RS-DDH gives a neutral Ar interstitial in Ag3TiF7 (R3m) (33-atom cell) a theoretical maximum gap around the Fermi energy of 4.337 eV and a theoretical energy gap between occupied and unoccupied states of 4.337 eV.